First-principles data

formula, symmetry, system, functional, remark, ΔE_sub [eV]
B4PAsSb2, Pmm2, "Te substituting for As, 1 in 8", PET-OMAD-S (machine-learned potential), -, 1.4
Pt2Zr2SSe7, P3m1, "Bi_{Se} center (site 3 of 7), 1 out of 21", HSE06+D3(BJ), -, 2.8
InGeTe, R-3m, "Pb_{In} center, 1 out of 8", r2SCAN+rVV10, -, 1.1
Hf2CN, R3m, "B_{C} center, 1 out of 7", PBEsol, -, 1.5
Sn2GeSi2, C2/m, "As_{Ge} center, 1 out of 6", rev-vdW-DF2, doubtful: it includes the strain energy of another functional's geometry, 0.3
Ba3GeO5, P-43m, "Ca_{Ba} center, 1 out of 12", PBEsol, -, -0.1
lead tin telluride (PbSn3Te4), Cmmm, "Bi_{Sn} center (site 1 of 2), 1 out of 12", r2SCAN+rVV10, doubtful: it includes the strain energy of another functional's geometry, 0.8
magnesium lead tin telluride (MgPb3Sn2Te6), P-1, "S_{Te} center (next to 3 Pb and 3 Sn), 1 out of 18", GAM, doubtful: it includes the strain energy of another functional's geometry, -0.3
W2VGeSi5, I4mm, "Mo_{V} center, 1 out of 4", optB86b-vdW, doubtful: it includes the strain energy of another functional's geometry, -0.1
Ca2TeCl2, P-3m1, "Sb substituting for Te, 1 in 6", r2SCAN+D3(BJ), doubtful: it relaxed to a cell whose proportions differ from the given one's by over 8%, 2.7
magnesium tungsten oxide (MgW2O6), Pmn21, "Ca_{Mg} center, 1 out of 4", OFR2, doubtful: it includes the strain energy of another functional's geometry, -1.7
lanthanum bismuth oxide (La3BiO6), R-3, "Pr_{La} center, 1 out of 12", PBEsol, -, 0.4
ε-FeSi-type NiSi, -, "In_{Si} center, 1 out of 16", r2SCAN, -, 0.8
chalcopyrite AlAgTe2, -, "Fe_{Al} center, 1 out of 8", WC, doubtful: it includes the strain energy of another functional's geometry, 2.1
VNbCSn, P-3m1, "Zr_{V} center, 1 out of 8", HSE06, -, -0.6
MgSiO3 post-perovskite, Cmcm, "Ir substituting for Mg, 1 in 6", PBEsol, -, 8.6